compound	case	theory	remark	stable defect charge state q from VBM to CBM of Si [e]
P on Si's site with added H near the interface of HfO2/SiO2 on Si(001)	in the silicon, 2.1 Å away from interface 1 with SiO2, top (001) face	r²SCAN	one site in one model; shallow levels aren't counted; includes a wider rearrangement of the stack	0.00
C on Si's site near the interface of SiO2 on Si(001) (model 3)	layer: amorphous SiO2, distance from interface 2: 1.4 Å, bonded atoms: 4 O	r²SCAN	one site in one model; shallow levels aren't counted	0.00
a regular Si-Si bond with added H and OH near the interface of Si4O5N2 on Si(001)	1.0 Å into the Si from interface 1	r²SCAN	one site in one model; shallow levels aren't counted; a lower structure may be missing	0.00